Calculated properties

SrRhTeO₆(10-10) surface (space group P312, no. 149), half a layer of SrO₂ termination above Rh, from the bulk band edges; r2SCAN; CBM depth below vacuum: 4.4 eV
CaCrP₂O₇(100) surface (space group P-1, no. 2), O termination above O, O and Ca, from the bulk band edges; r²SCAN+U; CBM depth below vacuum: 2.8 eV
Rb₄P₂₁I(010) surface (space group Cmcm, no. 63), half a layer of Rb termination above P, from the bulk band edges; HSE06; CBM depth below vacuum: 2.6 eV
strontium gallate(010) surface (space group Ama2, no. 40), Sr₂O₂ termination above Ga₂O₂, from the bulk band edges; r2SCAN; CBM depth below vacuum: 2.2 eV
A-lanthana(01-11) surface, O termination above La, from the bulk band edges; HSE06; CBM depth below vacuum: 0.6 eV [experiment: La2O3 (P-3m1): electron affinity = 1.9 eV]
BaCuScSe3 (space group Cmcm), (100) surface, ending in BaCuScSe3 over BaCuScSe3, from the bulk band edges; HSE06; CBM depth below vacuum: 3.0 eV
AgNiF₃(001) surface (space group Cmcm, no. 63), half a layer of AgF termination above F, from the bulk band edges; HSE06; CBM depth below vacuum: 4.2 eV
Gd3NbO7 (space group P-1), (-112) surface, ending in O over O and O, from the bulk band edges; r2SCAN; CBM depth below vacuum: 3.1 eV